First-principles data

[scalar-relativistic CCSD(T)] isolated O⁰–Tl⁰ atom pair, lowest potential curve found, separated-atom asymptote set to zero (remark: not checked against measurements; lacks spin-orbit coupling, which matters here): E_int at R = 1.4 Å = 7.082 eV, E_int at R = 1.5 Å = 2.511 eV, E_int at R = 1.6 Å = -0.194 eV, E_int at R = 1.8 Å = -2.559 eV
[scalar-relativistic CCSD(T)] an isolated pair of neutral F and Re atoms, lowest electronic state found, relative to the separate atoms (remark: not checked against measurements; lacks spin-orbit coupling, which matters here): E_int at R = 1.4 Å = 3.228 eV, E_int at R = 1.5 Å = -0.492 eV, E_int at R = 1.6 Å = -2.599 eV
[scalar-relativistic CCSD(T)] isolated Si⁰–Zn⁰ atom pair, lowest potential curve found, separated-atom asymptote set to zero (remark: not checked against measurements): E_int at R = 1.8 Å = 1.422 eV, E_int at R = 2 Å = -0.066 eV, E_int at R = 2.2 Å = -0.612 eV
[scalar-relativistic PBE0] isolated Pd⁰–Ag⁰ atom pair, lowest potential curve found, separated-atom asymptote set to zero (remark: not checked against measurements): E_int at R = 0.8 Å = 584.9 eV, E_int at R = 0.9 Å = 356.5 eV, E_int at R = 1 Å = 227.4 eV, E_int at R = 1.1 Å = 147.1 eV, E_int at R = 1.2 Å = 96.33 eV, E_int at R = 1.3 Å = 62.36 eV
[scalar-relativistic r2SCAN] isolated F⁰–Xe⁰ atom pair, lowest potential curve found, separated-atom asymptote set to zero (remark: not checked against measurements): E_int at R = 0.2 Å = 8769.2 eV, E_int at R = 0.25 Å = 5402.1 eV, E_int at R = 0.3 Å = 3576.0 eV, E_int at R = 0.35 Å = 2495.4 eV, E_int at R = 0.4 Å = 1785.9 eV, E_int at R = 0.45 Å = 1292.3 eV
[scalar-relativistic r2SCAN] isolated Ni⁰–Hg⁰ atom pair, lowest potential curve found, separated-atom asymptote set to zero (remark: not checked against measurements): E_int at R = 2.4 Å = -0.461 eV
[scalar-relativistic ωB97M-V] an isolated pair of neutral Mn and I atoms, lowest electronic state found, relative to the separate atoms (remark: not checked against measurements): E_int at R = 0.3 Å = 8315.7 eV, E_int at R = 0.35 Å = 5624.4 eV, E_int at R = 0.4 Å = 3951.1 eV, E_int at R = 0.45 Å = 2854.6 eV, E_int at R = 0.5 Å = 2065.9 eV, E_int at R = 0.6 Å = 1113.1 eV
[scalar-relativistic ωB97M-V] an isolated pair of neutral Cr and In atoms, lowest electronic state found, relative to the separate atoms (remark: not checked against measurements): E_int at R = 2 Å = 2.330 eV, E_int at R = 2.2 Å = 0.312 eV, E_int at R = 2.4 Å = -0.642 eV, E_int at R = 2.6 Å = -1.039 eV
[scalar-relativistic CCSD(T)] isolated S⁰–Au⁰ atom pair, lowest potential curve found, separated-atom asymptote set to zero (remark: not checked against measurements): E_int at R = 1.6 Å = 5.321 eV, E_int at R = 1.8 Å = -0.188 eV, E_int at R = 2 Å = -2.094 eV
[scalar-relativistic LDA] isolated Mg⁰–As⁰ atom pair, lowest potential curve found, separated-atom asymptote set to zero (remark: not checked against measurements): E_int at R = 1.1 Å = 42.39 eV, E_int at R = 1.2 Å = 29.02 eV, E_int at R = 1.3 Å = 20.14 eV, E_int at R = 1.4 Å = 14.01 eV, E_int at R = 1.5 Å = 9.656 eV, E_int at R = 1.6 Å = 6.179 eV
[scalar-relativistic MP2] isolated Ar⁰–Y⁰ atom pair, lowest potential curve found, separated-atom asymptote set to zero (remark: not checked against measurements): E_int at R = 0.35 Å = 3518.3 eV, E_int at R = 0.4 Å = 2517.6 eV, E_int at R = 0.45 Å = 1788.6 eV, E_int at R = 0.5 Å = 1305.0 eV, E_int at R = 0.6 Å = 756.8 eV, E_int at R = 0.7 Å = 477.5 eV
[scalar-relativistic Hartree-Fock] isolated B⁰–Cs⁰ atom pair, lowest potential curve found, separated-atom asymptote set to zero (remark: not checked against measurements): E_int at R = 1.2 Å = 33.12 eV, E_int at R = 1.3 Å = 22.62 eV, E_int at R = 1.4 Å = 15.62 eV, E_int at R = 1.5 Å = 10.97 eV, E_int at R = 1.6 Å = 7.830 eV, E_int at R = 1.8 Å = 4.099 eV
[scalar-relativistic CCSD(T)] isolated Be⁰–Ar⁰ atom pair, lowest potential curve found, separated-atom asymptote set to zero (remark: not checked against measurements): E_int at R = 0.07 Å = 9334.6 eV, E_int at R = 0.1 Å = 5550.6 eV, E_int at R = 0.125 Å = 3917.4 eV, E_int at R = 0.15 Å = 2913.1 eV, E_int at R = 0.2 Å = 1787.6 eV, E_int at R = 0.25 Å = 1182.8 eV
[scalar-relativistic PBE0] isolated Sr⁰–Bi⁰ atom pair, lowest potential curve found, separated-atom asymptote set to zero (remark: not checked against measurements): E_int at R = 0.8 Å = 736.9 eV, E_int at R = 0.9 Å = 459.2 eV, E_int at R = 1 Å = 295.6 eV
[scalar-relativistic PBE0] isolated Li⁰–N⁰ atom pair, lowest potential curve found, separated-atom asymptote set to zero (remark: not checked against measurements): E_int at R = 0.6 Å = 35.42 eV, E_int at R = 0.7 Å = 22.62 eV, E_int at R = 0.8 Å = 15.16 eV, E_int at R = 0.9 Å = 10.24 eV, E_int at R = 1 Å = 6.818 eV, E_int at R = 1.1 Å = 4.368 eV
[scalar-relativistic CCSD(T)] isolated Ni⁰–Pt⁰ atom pair, lowest potential curve found, separated-atom asymptote set to zero (remark: not checked against measurements; lacks spin-orbit coupling, which matters here; less sure, as one determinant describes the pair poorly): E_int at R = 1.5 Å = 12.11 eV, E_int at R = 1.8 Å = -0.055 eV, E_int at R = 2 Å = -2.131 eV